Computed values

Q: What does r2SCAN+rVV10 give for C8H9BrOS (P-1)?
A: The DOS effective mass m_d* of the conduction band is 1.9 m_e, the effective conduction band density of states (300 K) is 6.4e+19 per cm³, the energy distance from the lowest conduction band to the next is 0.15 eV, the effective mass of holes is 2.6 m_e, the density of states effective mass of holes is 9.1 m_e and the valence band effective density of states N_v at 300 K is 6.8e+20 per cm³.

Q: What does r2SCAN+rVV10 give for tetragonal Fr₂GaCl₅ (I4mm)?
A: The ab-plane effective electron mass is 0.60 m_e and the effective electron mass in the c direction is 0.86 m_e.

Task: estimate the r2SCAN+U result for Cu2ZnTeO6 (C2/c).
Answer: E above hull 48 meV per atom, crystallographic density D_x 5.50 g/cm3 and E_form (SOC) -1.115 eV/atom

Q: What does r2SCAN+rVV10 give for Fr3Cu2Br7 (I4/mmm)?
A: The Im ε_inter at ħω = 3 eV is 0.15 and the Im ε_inter at ħω = 5 eV is 1.2.